Simulation summary

SnZnSSe, In_Zn center in a sheet, 1 out of 9 by r2SCAN+D3(BJ)-ATM (remark: doubtful) -> total magnetic moment per cell 0.500 μB, maximum local spin moment 0.052 μB
scheelite-type SrMoO4 (I41/a), H substituting for O, 12.5% H by optB86b-vdW -> total magnetic moment per cell 1 μB
monoclinic Ba₂LaTaO₆ (#12), P_O center (4-fold site), 1 out of 24 by r2SCAN+rVV10 -> total magnetic moment per cell 1 μB, maximum local spin moment 0.454 μB
Sc2In3Ga3N8 (Cm), neutral Sc vacancy (site 2 of 2), 32-atom cell by GGA-PBEsol (remark: doubtful: the cell, or its vacuum, may be too small for this result) -> total magnetic moment per cell 1 μB, maximum local spin moment 0.523 μB
monoclinic MgZnSiO₄ (#12), neutral V_Si center, 28-atom supercell by r2SCAN+D3(BJ) -> total magnetic moment per cell 4 μB, maximum local spin moment 0.833 μB
orthorhombic Ir₂Rh (#71), Fe_Rh center, 1 out of 9 by r²SCAN (remark: doubtful) -> total magnetic moment per cell 2.487 μB
tetragonal Cs₂Ca₂PAs (#99), neutral V_Cs center (next to 2 As, 4 Ca, 4 Cs and 4 P), 48-atom supercell by r²SCAN -> total magnetic moment per cell 1 μB, maximum local spin moment 0.061 μB
tetragonal MoPd₁₂Au₃ (#123), Ni_Au center (site 2 of 2), 1 out of 6 by GGA-PBEsol (remark: doubtful) -> total magnetic moment per cell 1.227 μB
tetragonal TiHg₂Cd (#123), neutral Hg_Ti center, 32-atom supercell by r²SCAN (remark: doubtful) -> total magnetic moment per cell 10.73 μB
scheelite-type LaAsO₄, Ge_As center, 1 out of 4 by optB88-vdW -> total magnetic moment per cell 1 μB, maximum local spin moment 0.144 μB
Sb4Te3 (R-3m), Ti substituting for Sb (6-fold site), 1 in 16 by GGA-PBEsol (remark: doubtful: the moment doesn't fit the electron count, so bands are partly filled on this k-mesh) -> total magnetic moment per cell 0.856 μB, maximum local spin moment 0.698 μB
ilmenite NiTiO3 (R-3), Pb substituting for Ti, 1 in 8 by PBEsol+U (remark: not the ground state) -> total magnetic moment per cell 16 μB, maximum local spin moment 1.755 μB
K2SrSnBr6 (R3), neutral Br vacancy (site 2 of 2), 30-atom cell by r²SCAN -> total magnetic moment per cell 1 μB, maximum local spin moment 0.348 μB
monoclinic Ni₃Fe (#8), neutral Cᵢ center, 32-atom supercell by HSE -> total magnetic moment per cell 44.46 μB, maximum local spin moment 3.397 μB
trigonal InGaAl₄As₆ (#156), neutral V_As center (site 3 of 6), 48-atom supercell by r2SCAN+D3(BJ) (remark: doubtful: the moment doesn't fit the electron count, so bands are partly filled on this k-mesh) -> total magnetic moment per cell 0.778 μB, maximum local spin moment 0.085 μB
CaMgSbI, Ag_Ca center in a sheet, 1 out of 8 by PBEsol+D3(BJ) (remark: doubtful) -> total magnetic moment per cell 0.433 μB, maximum local spin moment 0.032 μB
In2TiO5 (Cmcm), neutral Ti vacancy, 32-atom cell by LDA -> total magnetic moment per cell 2 μB, maximum local spin moment 0.729 μB
delafossite CuGaO₂, Mn_Cu center, 7.69% Mn-doped by r²SCAN -> total magnetic moment per cell 4.074 μB, maximum local spin moment 3.643 μB
In2SSe2, As substituting for Se (site 1 of 2) in a sheet, 1 in 8 by TASK -> total magnetic moment per cell 1 μB, maximum local spin moment 0.454 μB
trigonal Mo₂STe₃ (#156), neutral V_Te center (site 4 of 6), 36-atom supercell by CAM-B3LYP (remark: doubtful) -> total magnetic moment per cell 0.500 μB, maximum local spin moment 0.163 μB
CrPO5 (Cc), neutral O vacancy (site 2 of 5), 28-atom cell by r²SCAN -> total magnetic moment per cell 6 μB, maximum local spin moment 2.392 μB
macedonite (PbTiO₃), titanium-site vanadium, 8.33% V-doped by GGA-PBEsol (remark: doubtful: it relaxed to a cell whose proportions differ from the given one's by over 8%) -> total magnetic moment per cell 1 μB, maximum local spin moment 0.620 μB
YAgOSe (R-3m), P substituting for Se, 1 in 8 by r2SCAN+rVV10 (remark: doubtful: the moment doesn't fit the electron count, so bands are partly filled on this k-mesh) -> total magnetic moment per cell 0.561 μB, maximum local spin moment 0.155 μB
Zr2Co12Si7 (P-6), In substituting for Si (site 1 of 3), 1 in 14 by GGA-PBEsol -> total magnetic moment per cell 0.905 μB, maximum local spin moment 0.069 μB